DFT results

MnFe$_{3}$B$_{2}$ (Fmm2) was studied in HSE06, where its density of states within about 0.4 eV of the Fermi level equals 0.321 states/eV per atom, its spin polarisation near the Fermi level equals -25.91 % and its largest spin moment on one atom equals 3.302 μB.
AuFe$_{4}$Zr (F$\bar{4}$3m) was studied in HISS, where its theoretical band gap equals 0.00 eV.
Within HSE06, MoHf2C3 (P3m1) is found to have an energy of formation of -0.05 eV per atom.
ordered Y$_{2}$Si$_{0.5}$Ge$_{0.5}$S (I$\bar{4}$m2) was studied in rev-vdW-DF2, where its volume equals 23.0 Å³ per atom.
Within PBEsol, Al$_{3}$NPAs (Imm2) (-0.5% uniaxial strain along [010]) is found to have a volume of 17.0 Å³ per atom.
Co$_{5}$As (Cmmm) was studied in PBEsol, where its volume equals 10.7 Å³ per atom.
Within r2SCAN+rVV10, Sc2Ga2AlN5 (R3m) is found to have a theoretical smallest direct gap of 2.859 eV.
Within LDA, GaCuTe$_{2}$ (Cm) is found to have a density of states within about 0.4 eV of the Fermi level of 0.200 states/eV per atom.
ordered Cd$_{0.2}$Zn$_{0.8}$Se$_{0.2}$Te$_{0.8}$ (R3m) (-1.2% biaxial strain in the (10-10) plane) was studied in r2SCAN+D4, where its volume equals 27.9 Å³ per atom.
Within RPA@r2SCAN, CuIrRuW (Pmmm) is found to have an energy of formation of 0.08 eV per atom.
ZnCa$_{2}$O$_{3}$ (P2$_{1}$/m) was studied in SevenNet-l3i5 (machine-learned potential), where its volume equals 12.8 Å³ per atom.
As2Se3 (P-3m1) was studied in LDA, where its theoretical band gap equals 0.38 eV. In the lab, As2Se3 (phase not stated) shows an optical gap of 1.78 eV (single crystal, 298 K, photon energy where absorption coefficient is 100 cm-1).